transition-state theory on ωB97M-V//r2SCAN+rVV10 predicts that the reaction [CH3O3S]* + HfCp(NMe2)3 → NMe2* + [CH3O3S]Hf(C5H5)(NMe2)2 (HfCp(NMe2)3 = (cyclopentadienyl)tris(dimethylamido)hafnium) at a full inhibitor layer of methanesulfonic acid (bound by MeSO3H + OH* → CH3SO3* + H2O; 3.4 per nm²), less one molecule per cell, on OH-terminated amorphous SiO2 (4.1 OH nm⁻²) (1.45 nm² surface unit cell, gas-phase pressure of 10 Pa) (remark: not checked against measurements; one patch of a glass that a learned potential made; the slab has a lower form; with estimated vibrations) has a log10 of the net rate per site in s⁻¹ at 150 °C, ignoring competing reactions of -3.7, a log10 of the net rate per site in s⁻¹ at 250 °C, ignoring competing reactions of -4.3 and a log10 of the net rate per site in s⁻¹ at 350 °C, ignoring competing reactions of -4.6. transition-state theory on rev-vdW-DF2//r2SCAN+rVV10 predicts that the reaction Si(nPr)(OMe)3 → Si(nPr)(OMe)2* + OMe* (Si(nPr)(OMe)3 = trimethoxy(propyl)silane) on bare (0001) face of ruthenium (1.01 nm² surface unit cell, gas-phase pressure of 10 Pa) (remark: this method missed its lab check on sticking probabilities; the product can fall back, so it assumes a further step that takes 1 s) has a log10 of the net rate per site in s⁻¹ at 150 °C, ignoring competing reactions of 4.3, a log10 of the net rate per site in s⁻¹ at 250 °C, ignoring competing reactions of 1.7, a log10 of the net rate per site in s⁻¹ at 350 °C, ignoring competing reactions of -1.3 and a log10 of the net rate per site in s⁻¹ at 450 °C, ignoring competing reactions of -3.4. transition-state theory on HSE06-D3(BJ)//r2SCAN+rVV10 gives the reaction RuO4 → RuO4* (in which the surface's Si-N bond parts) at a full inhibitor layer of HCOOH (bound by HCOOH + NH2* → CHO2* + NH3; 4.3 per nm²) on a-Si3N4 slab terminated by NH2 (4.3 nm⁻²) and NH (4.3 nm⁻²) (1.16 nm² surface unit cell, gas-phase pressure of 10 Pa) (remark: not checked against measurements; from a constrained structure, not a true saddle; its edge-sharing tetrahedra may be unusually reactive; one patch of a glass that a learned potential made; other bonds change too; the final products' energy is unknown; the slab has a lower form; with estimated vibrations) a log10 of the net rate per site in s⁻¹ at 150 °C, ignoring competing reactions of -21.7, a log10 of the net rate per site in s⁻¹ at 250 °C, ignoring competing reactions of -17.4 and a log10 of the net rate per site in s⁻¹ at 350 °C, ignoring competing reactions of -14.4. transition-state theory on optB88-vdW//r2SCAN+rVV10 predicts that the reaction Mo(PhEt)2 → C16H19Mo* + H* (by C-H scission; Mo(PhEt)2 = bis(ethylbenzene)molybdenum) at a full inhibitor layer of butylphosphonic acid (bound by BuPO3H2 → PC4H10O3* + ½ H2; 5.4 per nm²), less one molecule per cell, on bare (110) face of tungsten (1.48 nm² surface unit cell, gas-phase pressure of 10 Pa) (remark: not checked against measurements; an unconfirmed saddle; assumes that the H is carried off; the reference layer relaxed to a lower form; with estimated vibrations) has a log10 of the net rate per site in s⁻¹ at 150 °C, ignoring competing reactions of -18.9, a log10 of the net rate per site in s⁻¹ at 250 °C, ignoring competing reactions of -15.9 and a log10 of the net rate per site in s⁻¹ at 350 °C, ignoring competing reactions of -13.8. transition-state theory on optB88-vdW//r2SCAN+rVV10 predicts that the reaction Ru(EtCp)2 → C14H17Ru* + H* (by C-H scission; Ru(EtCp)2 = bis(ethylcyclopentadienyl)ruthenium) at a full inhibitor layer of diethyl sulfide (bound by Et2S → C4H9S* + ½ H2; 2.7 per nm²) on bare (111) face of copper (1.48 nm² surface unit cell, gas-phase pressure of 10 Pa) (remark: not checked against measurements; an unconfirmed saddle; assumes that the H is carried off; the inhibitors move aside, over an unknown barrier; with estimated vibrations) has a log10 of the net rate per site in s⁻¹ at 150 °C, ignoring competing reactions of -11.1, a log10 of the net rate per site in s⁻¹ at 250 °C, ignoring competing reactions of -9.1 and a log10 of the net rate per site in s⁻¹ at 350 °C, ignoring competing reactions of -7.7. transition-state theory on HSE06-D3(BJ)//r2SCAN+rVV10 gives the reaction phenol → OPh* + H* (by O-H scission) on OH-terminated amorphous Al2O3 (7.2 OH nm⁻²) (1.11 nm² surface unit cell, gas-phase pressure of 10 Pa) (remark: r2SCAN+rVV10 missed its lab check on sticking probabilities; a lower path may exist; includes a surface proton's move; one patch of a glass that a learned potential made; the product can fall back, so it assumes a further step that takes 1 s; the slab has a lower form; with estimated vibrations) a log10 of the net rate per site in s⁻¹ at 150 °C, ignoring competing reactions of -2.7, a log10 of the net rate per site in s⁻¹ at 250 °C, ignoring competing reactions of -3.1, a log10 of the net rate per site in s⁻¹ at 350 °C, ignoring competing reactions of -4.9 and a log10 of the net rate per site in s⁻¹ at 450 °C, ignoring competing reactions of -6.2. transition-state theory on ωB97M-V//r2SCAN+rVV10 predicts that the reaction [C5H7O2]* + Hf(NEtMe)4 → NEtMe* + [C5H7O2]Hf(NEtMe)3* (Hf(NEtMe)4 = tetrakis(ethylmethylamido)hafnium) at a full inhibitor layer of acetylacetone (enol) (bound by Hacac + OH* → C5H7O2* + H2O; 3.3 per nm²) on OH-terminated amorphous HfO2 (6.7 OH nm⁻²) (1.19 nm² surface unit cell, gas-phase pressure of 10 Pa) (remark: not checked against measurements; a higher saddle may lie on the way; a product has no bond to the surface, and might desorb; an unconfirmed saddle; crowded by its periodic images; one patch of a glass that a learned potential made; with estimated vibrations) has a log10 of the net rate per site in s⁻¹ at 150 °C, ignoring competing reactions of -24.9, a log10 of the net rate per site in s⁻¹ at 250 °C, ignoring competing reactions of -21.5 and a log10 of the net rate per site in s⁻¹ at 350 °C, ignoring competing reactions of -19.2. transition-state theory on optB88-vdW//r2SCAN+rVV10 predicts that the reaction Mo(C6H6)2 → C12H11Mo* + H* (by C-H scission, on the surface's metal atoms) on clean TiN(100) (1.16 nm² surface unit cell, gas-phase pressure of 10 Pa) (remark: r2SCAN+rVV10 missed its lab check on sticking probabilities; a structure isn't fully relaxed) has a log10 of the net rate per site in s⁻¹ at 150 °C, ignoring competing reactions of -2.8, a log10 of the net rate per site in s⁻¹ at 250 °C, ignoring competing reactions of -2.3, a log10 of the net rate per site in s⁻¹ at 350 °C, ignoring competing reactions of -1.8 and a log10 of the net rate per site in s⁻¹ at 450 °C, ignoring competing reactions of -1.5.